First-principles data

r2SCAN+rVV10 run on hydroxylated m-HfO2(-111) with 2.3 terminal and 2.3 bridging OH groups per nm², reaction O-H* + AlEt3 → O-AlEt2* + C2H6 (first ligand exchange), surface supercell of 1.31 nm² (remark: other bonds change too) finished: H-C distance at the transition state (a bond that the reaction forms) = 1.46 Å, Al-O distance at the transition state (a bond that the reaction forms) = 1.79 Å, O-H distance at the transition state (a bond that the reaction breaks) = 1.19 Å, Al-C distance at the transition state (a bond that the reaction breaks) = 2.13 Å, lower bound on the transition state's imaginary frequency = 853 cm-1
r2SCAN+rVV10 run on pristine TiO2-terminated (001) facet of SrTiO3 in its tetragonal phase, etch step *OH + *OH → *O + H2O(g) (H2O forming from OH and a neighbouring OH; once the site has reacted with 2 HBr), cell area 1.21 nm² (remark: not checked against measurements; the initial surface may have a lower form) finished: activation barrier = 0.92 eV, reverse barrier (from the adsorbed products) = 0.15 eV
r2SCAN+rVV10 run on Si(111) with a full top-site Cl termination (one Cl per top Si atom) after adsorbing 10.4 Cl per nm², cell area 1.15 nm² (remark: a rebuilt layer, which a real surface needn't reach; this method missed its lab check on level shifts) finished: shift of the vacuum level from the unmodified surface (against the potential deep in the slab) = 0.19 eV
HSE06 on r2SCAN geometries run on amorphous In-Ga-Zn-O (In:Ga:Zn = 5:1:3), In atom (bonded to 6 O; 2.68 Å from the defect) at interstitial H (charge +1; as a hydroxyl; nearest metals In at 2.5 Å, In at 2.6 Å, In at 2.7 Å, In at 2.7 Å and In at 3.0 Å) (remark: such values missed their lab check, which had only other elements; a learned potential made the glass) finished: quadrupole coupling C_Q of ¹¹⁵In = -90 MHz